Computed values

PBEsol run on orthorhombic Mn3Cu2Ag3 in Immm, same cell size and shape as Mn3Cu2Zn3 finished: DOS near EF (about ±0.2 eV) = 0.743 states/eV per atom, spin polarization near the Fermi level = -54.19 %, maximum local spin moment = 3.343 μB
r2SCAN-L run on trigonal Ge3S4Te2 in P3m1, (0001) in-plane biaxial strain of -0.5% finished: DOS near EF (about ±0.2 eV) = 0.475 states/eV per atom
PBEsol+SOC run on tetragonal NbPt2Ni in I4/mmm, same cell size and shape as HfPt2Ni finished: DOS near EF (about ±0.2 eV) = 0.521 states/eV per atom, maximum local spin moment = 0.000 μB
PBEsol run on trigonal Ti2PdNi3Al2 in P3m1, ε_[1-100] = -1%, uniaxial finished: DOS near EF (about ±0.2 eV) = 0.705 states/eV per atom, strain energy per atom = 0.923 meV atom⁻¹, longitudinal stress in uniaxial tension (+) or compression (−) = -2.028 GPa
r2SCAN run on tetragonal Sc2Ti2CrAl3 in I-4m2 finished: DOS near EF (about ±0.2 eV) = 0.523 states/eV per atom
LDA+SOC run on monoclinic Y4AsSb2Se in P2/m finished: DOS near EF (about ±0.2 eV) = 0.261 states/eV per atom
PBEsol run on Mo2ZrTiSi4 in Pm finished: DOS near EF (about ±0.2 eV) = 0.701 states/eV per atom
PBEsol run on orthorhombic AuAg2Sn2 in Pmma finished: DOS near EF (about ±0.2 eV) = 0.376 states/eV per atom
AM05 run on Cr2GaC MAX phase, (0001) in-plane biaxial strain of -1% finished: DOS near EF (about ±0.2 eV) = 0.801 states/eV per atom
SCAN run on hexagonal TaAs in P63/mmc finished: DOS near EF (about ±0.2 eV) = 0.483 states/eV per atom, mean Fermi velocity ⟨vF⟩ = 5.190 10⁵ m/s
WC run on Pt5Ag in Cmmm finished: DOS near EF (about ±0.2 eV) = 1.144 states/eV per atom
HSE06 run on orthorhombic NbRu2Co in Pmm2 finished: DOS near EF (about ±0.2 eV) = 0.687 states/eV per atom
vdW-DF3-opt1 run on tetragonal Li3BiSe4 in I4/mmm finished: DOS near EF (about ±0.2 eV) = 0.892 states/eV per atom
PBEsol run on NiIrSn8 in C222 (remark: doubtful) finished: DOS near EF (about ±0.2 eV) = 0.366 states/eV per atom
HISS run on orthorhombic AgSn4 in Ccce (remark: doubtful) finished: DOS near EF (about ±0.2 eV) = 0.384 states/eV per atom
PBEsol run on Ga3AlBSb5 in R3m finished: DOS near EF (about ±0.2 eV) = 0.036 states/eV per atom, VRH shear modulus G = 33.34 GPa, Hill Young's modulus EH = 83.87 GPa, elastic constant C11 = 102.4 GPa, elastic constant C12 = 35.06 GPa, elastic constant C13 = 30.09 GPa